ordered Mo0.25W0.75Se2, freestanding sheet, on the lattice of MoW3S8 by PBEsol => average electron effective mass 2.62 mₑ
SnPbZr2O6 in P4/mmm by PBE => lowest zone-centre optic mode frequency (negative when imaginary) -157.3 cm-1, mean electronic dielectric constant ε∞ 7.219, n∞ (orientational average) 2.687, birefringence (ne − no) 0.002
Bi2Te2Se, freestanding sheet, +2% biaxial strain in its plane by PBE (remark: doubtful) => VBM depth below vacuum 6.02 eV
ScMo2Cr in P2/m, -1% biaxial strain in the (100) plane by PBEsol => density of states within about 0.2 eV of the Fermi energy 1.069 states/eV per atom, average electron speed at the Fermi level 3.502 10⁵ m/s, strain energy 2.386 meV/atom, half-trace of the in-plane stress tensor (compression negative) -2.425 GPa
Fe3MnNi2B6 in Amm2 by PBE => atomic volume 8.1 Å3/atom
ordered Ta0.5Nb0.5P in Imm2, +4.5% uniaxial strain along [010], other dimensions held by HSE06 => computed band gap 0.00 eV
CdZnSeTe in Pm, -2% biaxial strain in the (001) plane by Stillinger-Weber (force field) => atomic volume 27.3 Å3/atom
Hf2SnSiO8 in I-4m2 by r²SCAN => average electron effective mass 0.59 mₑ
K2SnCl6 in Fm-3m by HSE06 => computed direct gap Eg,dir 3.633 eV
Ru2PdPtSi2 in P-6m2 by MACE-MPA-0 (machine-learned potential) => formation energy per atom -0.32 eV/atom
CuInSnO4 in Pmc21 by MACE-MPA-0 (machine-learned potential) => atomic volume 12.4 Å3/atom
GaAlAs2 in Cm, +0.8% biaxial strain in the (100) plane by PBEsol => length of lattice vector a 14.90 angstrom, lattice parameter b 4.047 angstrom, cell parameter along the c axis 6.995 angstrom, density ρ 4.397 g/cm3, average nearest-neighbour interatomic distance 2.470 angstrom, min. Al–1NN distance 2.468 angstrom